Calculated properties

Formula, Symmetry, Theory, Remark, Result
lithium bismuthate, #146, SevenNet-l3i5 (machine-learned potential), -, highest zone-center phonon frequency of the computed cell 571.1 cm^-1; total energy with respect to the R3c-ordered phase 101.2 meV per atom
lithium tellurite, #35, MACE-MPA-0+D3(BJ) (machine-learned potential), -, highest zone-center phonon frequency of the computed cell 718.9 cm^-1
magnesium titanium trioxide, #140, DFT-PBE, -, highest zone-center phonon frequency of the computed cell 859.8 cm^-1
Fe2Sn, #65, PET-OMat-S (machine-learned potential), doubtful: it relaxed to a cell whose proportions differ from the given one's by over 8%, highest zone-center phonon frequency of the computed cell 260.3 cm^-1